First-principles data

r²SCAN+rVV10 with HSE06 band edges gives CaO(100) [Fm-3m]/In$_2$Ge$_2$O$_7$(010) [C2/m] a VBM of CaO relative to In$_2$Ge$_2$O$_7$ of 1.34 eV and a CBM of CaO relative to In$_2$Ge$_2$O$_7$ of 2.78 eV.
DD-r²SCANH with spin-orbit coupling predicts that tetragonal Cu$_2$Mg$_3$S$_4$ in P4$_2$/nmc, #137 has a calculated electronic band gap of 2.64 eV.
HSE06+SOC predicts that In0.625Ga0.375As0.9375P0.0625/InAs0.25P0.75 on InP(001) has a CBM of InAs$_{0.25}$P$_{0.75}$ relative to In$_{0.625}$Ga$_{0.375}$As$_{0.9375}$P$_{0.0625}$ of 0.237 eV, a VBM of In$_{0.625}$Ga$_{0.375}$As$_{0.9375}$P$_{0.0625}$ relative to InAs$_{0.25}$P$_{0.75}$ of 0.261 eV, a calculated bandgap of In$_{0.625}$Ga$_{0.375}$As$_{0.9375}$P$_{0.0625}$ of 0.595 eV and a calculated bandgap of InAs$_{0.25}$P$_{0.75}$ of 1.09 eV.
r²SCAN+rVV10 predicts that Fm-3m BaO(100) on P21/m PbTi3O7(001) has a work of separation of 1.82 J/m2, a minimum distance across the interface d$_{min}$ of 1.78 Å and an interface dipole of -2.86 eV.
r²SCAN+rVV10 with HSE06 band edges predicts that P42/mnm IrO2(110) on Fm-3m NaCl(100) (remark: this method failed a lab check: a barrier's change between two metals on one substrate) has a barrier height Φ$_{Bn}$ of 2.80 eV and a barrier height Φ$_{Bp}$ of 3.89 eV.
r²SCAN+rVV10 with HSE06 band edges gives CaCl$_2$(100) [Pnnm]/MoS$_2$(0001) [P6$_3$/mmc] a VBM of CaCl$_2$ relative to MoS$_2$ of -3.10 eV and a CBM of CaCl$_2$ relative to MoS$_2$ of 2.50 eV.
r²SCAN+rVV10 with HSE06 band edges predicts that KBr(110) [Fm-3m]/ZnSnSb$_2$(110) [I-42d], lattice match 2 has a VBM of KBr relative to ZnSnSb$_2$ of -3.30 eV and a CBM of KBr relative to ZnSnSb$_2$ of 1.86 eV.
r²SCAN+rVV10 with HSE06 band edges predicts that ZnS(110) [F-43m]/SnO$_2$(100) [P4$_2$/mnm] has a VBM of ZnS relative to SnO$_2$ of 2.15 eV and a CBM of ZnS relative to SnO$_2$ of 2.70 eV.
r²SCAN+rVV10 predicts that the TiO$_2$(100) [P4$_2$/mnm]/MnO$_2$(100) [P4$_2$/mnm] interface has a work of separation of 3.00 J/m2, a minimum distance across the interface d$_{min}$ of 1.89 Å and an interface dipole of -0.189 eV.
r²SCAN+rVV10 predicts that the BeO(10-10) [P6$_3$mc]/Cs$_2$O(10-14) [R-3m] interface, lattice match 3 has a work of separation of 1.11 J/m2, a minimum distance across the interface d$_{min}$ of 1.59 Å and an interface dipole of 3.90 eV.
r²SCAN+rVV10 gives the NaCl(100) [Fm-3m]/MgB$_7$(010) [Imma] interface a work of separation of 0.450 J/m2, a minimum distance across the interface d$_{min}$ of 2.36 Å and an interface dipole of -0.801 eV.
r²SCAN+rVV10 with HSE06 band edges gives Bi$_2$Se$_3$(0001) [R-3m]/Bi$_2$Te$_2$S(0001) [R-3m] a VBM of Bi$_2$Se$_3$ relative to Bi$_2$Te$_2$S of -0.405 eV and a CBM of Bi$_2$Se$_3$ relative to Bi$_2$Te$_2$S of -0.418 eV.
r²SCAN+rVV10 predicts that the TaN-terminated ε-Fe2N-type Ta$_2$N(−12−11)–Nb(110) interface has a work of separation of 4.19 J/m2, an effective work of adhesion min(W$_{sep}$, 2γ_metal) of 4.19 J/m2, a Young contact angle θ$_Y$ of 46.4 ° and an interfacial spacing d of 2.17 Å.
r²SCAN predicts that ZrSi2 on InAs(001) has an interface energy of 0.0704 J/m2.
r²SCAN+rVV10 with HSE06 band edges gives P63mc AlN(10-10) on P-3c1 Mg4Ta2O9(0001) a VBM of AlN relative to Mg$_4$Ta$_2$O$_9$ of 1.95 eV and a CBM of AlN relative to Mg$_4$Ta$_2$O$_9$ of 1.71 eV.
r²SCAN+rVV10 predicts that the Al$_2$O$_3$(100) [C2/m]/ZnCN$_2$(100) [I-42d] interface has a work of separation of 0.557 J/m2, a minimum distance across the interface d$_{min}$ of 2.03 Å and an interface dipole of -0.367 eV.